DFT results

## KFrCl2 (R-3m), (11-20) surface, 7.0-Å-thick slab
PBEsol+SOC results
ionization potential: 5.3 eV

## Rb2TeO2F4 (I4/m), (101) surface, 5.1-Å-thick slab
r²SCAN results
ionization potential: 6.5 eV

## In3Al2N4As (R3m), (11-20) surface, 5.3 Å film
r²SCAN+SOC results
ionization potential: 5.1 eV

## GaBAs2 (P3m1), (11-20) surface, 14.6-Å-thick slab
r²SCAN results
ionization potential: 4.5 eV

## SrH2S2 (P-3m1), 2D sheet, thickness 1 layer
rVV10 results
ionization potential: 5.4 eV

## anti-CdCl2-type Cs2O, (11-20) surface, 10.3-Å-thick slab
GGA-PBEsol results
ionization potential: 2.3 eV

## SnBa2Te3 (P-3m1), (11-20) surface, 11.9-Å-thick slab
GGA-PBEsol results
ionization potential: 3.8 eV

## ordered Mg0.5Cd0.5S (P-4m2), (100) surface, 10.2-Å-thick slab
HISS results
ionization potential: 7.0 eV

## CuMgP (P4/nmm), (001) surface, 18.3-Å-thick slab
sX-LDA results
ionization potential: 3.5 eV

## AlGa2NP2 (I-4m2), (100) surface, 7.3-Å-thick slab
HISS results
ionization potential: 5.9 eV

## CoI3 (C2/m), sheet, 2 layers
r²SCAN+rVV10 results
ionization potential: 5.7 eV

## Ga2SeS (R3m), sheet, 2 layers
r²SCAN+D3(BJ) results
remark: doubtful
ionization potential: 5.7 eV

## A-Gd2O3, (11-20) surface, 5.6-Å-thick slab
PBEsol+SOC results
ionization potential: 3.5 eV

## K2HSBr (P2_1/m), (010) surface, 14.4-Å-thick slab
r²SCAN results
ionization potential: 5.0 eV

## SnZrHfS6, 2D sheet
HSEsol results
ionization potential: 7.2 eV

## Hg3STe2 (Imm2), (100) surface, 6.7-Å-thick slab
r²SCAN+D4 results
ionization potential: 5.3 eV

## Ge9C, slab cut parallel to the (010) plane, thickness ≈ 8 Å
MS-PBEl results
ionization potential: 4.6 eV

## Sr3BeN2O (P4/mmm), (110) surface, 10.6 Å film
BEEF-vdW results
ionization potential: 3.1 eV

## ordered AlP0.4Sb0.6 (R3m), (11-20) surface, 4.2-Å-thick slab
LDA results
ionization potential: 5.7 eV

## RbCl2F (Cm), (010) surface, 9.2-Å-thick slab
r²SCAN results
ionization potential: 6.5 eV

## Rb2PdF3Cl (Amm2), (110) surface, 8.9 Å film
vdW-DF3-opt1 results
ionization potential: 4.9 eV

## FrCuAs (C2/m), (010) surface, 6.2 Å film
r²SCAN results
ionization potential: 3.1 eV

## GaNaK2As2, slab cut parallel to the (010) plane, thickness ≈ 7 Å, Cs substituted for the outermost K
PBEsol+D3(BJ) results
ionization potential: 1.7 eV

## TlAg2AsS4 (I222), (010) surface, 13.6-Å-thick slab
WC results
remark: doubtful: the cells may differ in a second way, such as a distortion that only some of them made, so their differences needn't come from the stated change
ionization potential: 5.1 eV

## Te2As2S (P-1), sheet, 1 layer
r²SCAN+D3(BJ)-ATM results
ionization potential: 5.3 eV

## HgZn2Se2Te (P3m1), (11-20) surface, 6.3 Å film
MS0 results
ionization potential: 5.6 eV

## HgLiRbF6 (P312), (11-20) surface, 8.1-Å-thick slab
GGA-PBEsol results
remark: doubtful: the smearing may have much effect on the result
ionization potential: 7.6 eV

## Cd2NaKSb2 (P-3m1), (11-20) surface, 9.6-Å-thick slab
GGA-PBEsol results
ionization potential: 3.7 eV

## SiC (R3m), 2D sheet, 2 ML
r²SCAN+rVV10 results
remark: doubtful
ionization potential: 5.0 eV
experimental value: SiC (phase not stated): ionisation energy = 6.5 eV (approximate value)

## CuScO2, slab cut parallel to the (11-20) plane, thickness ≈ 10 Å, Al substituted for the outermost Sc
GGA-PBEsol results
ionization potential: 5.2 eV

## Ga4AlN2P3, (11-20) film, about 7 Å thick (on the ordered crystal's own axes)
HSE results
remark: doubtful: this k-mesh is coarse for a metal
ionization potential: 5.9 eV

## AuKSe (Cmcm), (010) surface, 12.2-Å-thick slab
HSE results
ionization potential: 4.9 eV